Computed values

With r2SCAN meta-GGA, we obtain for yttrium diffusion via vacancies in tungsten (W) in Im3̄m, #229 (on W's site, paired with a vacancy of W) a Bader atomic charge of yttrium in the transition-state configuration of 1.32 e, a magnetic moment of Y at the transition state of 0 μB, a saddle-point relaxation volume of 2.9 Å^3 and a shortest Y-W interatomic distance at the saddle point of 2.79 Å.
Calculations on a surface Y atom (bonded to 5 O, and to N of the adsorbate; 1.3 Å below the adsorbate-free surface's top heavy atom; one of 2 alike) beside the adsorbed product of the step O-H* + Ti(NMe2)4 → O-Ti(NMe2)3* + HNMe2 on hydroxylated bixbyite Y2O3(111), with 3.1 bridging OH per nm² (coverage 0.52 per nm²) with r2SCAN on r2SCAN+rVV10 geometries (remark: the product may have lower forms) yield an initial-state Bader charge of Y (no core hole) of 2.20 e and a final-state partial charge on Y from Bader analysis, including the charge of the core hole of 2.51 e.
With r2SCAN meta-GGA, we obtain for Ge on La's site next to Y on La's site in hexagonal La2O3 in P-3m1 (charge -3, atom: Y with 7 O at 2.16 to 3.07 Å, part of the defect) a ground-state partial charge on yttrium from Bader analysis of 2.17 e.
Calculations on one Y atom on free-standing monolayer 1H-WS2 with O in place of one S of the upper face (where it lands from above) with r2SCAN+rVV10 yield a Bader partial charge of yttrium of 1.68 e, a Hirshfeld spin population of Y, N↑ − N↓ of 0.39 μB, a total spin moment M_tot of 1 μB, a shortest Y-O distance of 2.00 Å, a shortest Y-S distance of 2.68 Å and a shortest Y-W distance of 2.98 Å.
With r2SCAN meta-GGA, we obtain for Y migration by the vacancy mechanism in Ti2AlN in P63/mmc (on Al's site, paired with a vacancy of Al) a QTAIM charge of Y in the ground-state configuration of 0.73 e, a m_Y, lowest-energy state of 0 μB, a relaxation volume in the lowest-energy state of 8.9 Å^3, a minimum Y-Ti distance in the ground state of 2.61 Å and a minimum Y-Al distance in the ground state of 2.90 Å.